Computed values

We ran DFT (LDA) on SrPd (Cmcm) (remark: doubtful) and found that its mean Fermi velocity is 3.189 10⁵ m/s. We ran PET-OMat-S (machine-learned potential) on manganese iridium iron nitride (Mn6IrFeN2) (Fm-3m, cubic) (-1.2% biaxial strain parallel to (001)) and found that its energy relative to the unstrained cell is 2.885 meV/atom and its mean in-plane stress, positive in tension is -3.958 GPa. We ran WC on tungsten molybdenum chromium nitride (W2MoCrN4) (P-3m1, trigonal) ([11-20] axis strained uniaxially by +1.5%) (remark: doubtful) and found that its density of states within about 0.2 eV of the Fermi level is 0.458 states/eV per atom. When potassium titanium hafnium oxide (KTiHf2O6) (Amm2, orthorhombic) is calculated with MACE-MPA-0+D3(BJ) (machine-learned potential), the lowest optical phonon at the zone centre (negative if imaginary) is -72.27 cm⁻¹. When BaPbZr2O6 (P4/mmm) (-0.5% biaxial strain in the (001) plane) is calculated with DFT-PBE, the mean electron mass is 0.91 m_e. We ran GW (G0W0@PBE) on marcasite-type ruthenium diphosphide (Pnnm, orthorhombic) (uniaxial strain ∥ [100]: +3%, transverse dimensions constant) and found that its computed band gap is 0.8 eV. When unstrained RuP2 (Pnnm) is measured, the optical gap is 0.8 eV (298 K). When rock-salt barium selenide is calculated with DFT-PBEsol, the mean electronic relative permittivity is 5.493, the long-wavelength refractive index (mean over directions) is 2.344 and the birefringence (extraordinary less ordinary index) is 0.000. Measurements on BaSe (Fm-3m) find an electronic permittivity of 4.97 (rock-salt) and a refractive index of 2.268 (B1, at 589 nm). When scandium lead tantalum oxide (ScPb2TaO6) (Pmm2, orthorhombic) ([001] axis strained uniaxially by +2%) is calculated with DFT-r2SCAN (remark: doubtful), the hole mass (harmonic mean over directions) is 0.638 m_e. We ran DFT-PBE on AgInGa2C2 (P-3m1) (at 3 GPa) and found that its density of states within about 0.2 eV of the Fermi level is 0.214 states/eV per atom. We ran revPBE on ordered Ga0.5Al0.5Sb (C2/m, monoclinic) (-1% biaxial strain parallel to (001)) (remark: doubtful: the k-mesh, or the interpolation on it, may be too coarse) and found that its density of states within about 0.2 eV of the Fermi level is 0.340 states/eV per atom and its mean Fermi velocity is 9.976 10⁵ m/s. When PbSi5Ge4C2 (Cm, monoclinic) (+1% biaxial strain parallel to (001)) is calculated with PET-OMat-S (machine-learned potential), the energy relative to the unstrained cell is 1.995 meV/atom and the mean in-plane stress, positive in tension is 1.666 GPa. We ran MACE-MPA-0 (machine-learned potential) on molybdenum germanide (MoGe) (P2_13, cubic) (+2% biaxial strain parallel to (001)) and found that its energy relative to the unstrained cell is 7.558 meV/atom and its mean in-plane stress, positive in tension is 3.973 GPa.